Simulation summary

crystal & symmetry & case & theory & remark & calculated band gap [eV] \\
\hline
PbSnSeS & Pmm2, #25 & biaxial ε∥ = +3%, (100) plane & AM05 & - & 0.00 \\
K3AlP2 & Ibam & +1.6% biaxial strain in the (001) plane & DFT-HSE06 & - & 1.47 \\
LiVPtZn & F4̄3m, #216 & lattice parameters set to LiNbPtZn values & GW (G0W0 from r2SCAN) & - & 0.55 \\
Ca₂GeP₂ & Cmc2₁, #36 & - & DFT-PBEsol & doubtful: the gap is so narrow that the bands may be crossed or inverted & 0.06 \\